Simulation summary

[r2SCAN+D3(BJ)] monoclinic Hf2TiS5Se (Cm, No. 8): hole mass (harmonic mean over directions) = 0.407 m_e
[DFT (LDA)] monoclinic Sb6S4Se2Te3 (Cm, No. 8) (remark: doubtful: the gap is so narrow that the bands may be inverted): hole mass (harmonic mean over directions) = 0.400 m_e
[DFT-PBEsol] triclinic Cd4HfSn3O12 (P-1, No. 2): hole mass (harmonic mean over directions) = 2.228 m_e, energy of mixing from CdSnO3 and CdHfO3 in the Pnma structure = -3.166 meV/atom
[vdW-DF-C09] Cd2Si2SbPAs2 (C2): hole mass (harmonic mean over directions) = 0.107 m_e
[PBEsol+D3(BJ)] rhombohedral stannic sulfide (R-3m, No. 166), atomically thin sheet, thickness of 3 layers: hole mass (harmonic mean over directions) = 0.537 m_e
[DFT (r2SCAN)] Li9Sb2As (Immm): hole mass (harmonic mean over directions) = 0.321 m_e, highest zone-centre vibration of the computed cell = 433.4 cm⁻¹, energy of mixing from Li3Sb and Li3As in the Fm-3m structure = 5.297 meV/atom
[r2SCAN+rVV10] MgSnSi2O6 (R3): hole mass (harmonic mean over directions) = 1.294 m_e
[r2SCAN+D4] tetragonal tristrontium aluminate (I4/mmm, No. 139): hole mass (harmonic mean over directions) = 1.089 m_e
[vdW-DF-cx] tetragonal Rb2MgCl2Br2 (I4/mmm, No. 139): hole mass (harmonic mean over directions) = 2.027 m_e
[r2SCAN+SOC] cubic LiTaRuSi (F-43m, No. 216): hole mass (harmonic mean over directions) = 0.627 m_e
[rVV10] YInSe3 (R3m): hole mass (harmonic mean over directions) = 0.470 m_e, shear modulus (Hill average) = 17.22 GPa, Young's modulus (Hill average) = 44.61 GPa, elastic constant C11 = 73.00 GPa, elastic constant C12 = 26.70 GPa
[hybrid DFT (HSE06)] monoclinic MnPdO4 (C2/m, No. 12), atomically thin sheet, thickness of 2 layers (remark: not the ground state): hole mass (harmonic mean over directions) = 2.691 m_e, largest spin moment on one atom = 2.839 μB
[DFT-PBEsol] rhombohedral CsLiTlBi (R3m, No. 160): hole mass (harmonic mean over directions) = 0.346 m_e, shear modulus (Hill average) = 9.06 GPa, Young's modulus (Hill average) = 23.07 GPa, elastic constant C11 = 32.65 GPa, elastic constant C12 = 13.79 GPa
[DFT-PBEsol] triclinic Ag2Zn2AlGaSe6 (P1, No. 1) (remark: doubtful: the gap is so narrow that the bands may be inverted): hole mass (harmonic mean over directions) = 0.819 m_e
[DFT-PBEsol] rhombohedral Al7P4As3 (R3, No. 146): hole mass (harmonic mean over directions) = 0.302 m_e, shear modulus (Hill average) = 42.96 GPa, Young's modulus (Hill average) = 109.4 GPa, elastic constant C11 = 146.1 GPa, elastic constant C12 = 52.12 GPa, elastic constant C13 = 43.12 GPa
[DFT-PBEsol] monoclinic Mg3Zn5O8 (Pm, No. 6): hole mass (harmonic mean over directions) = 0.708 m_e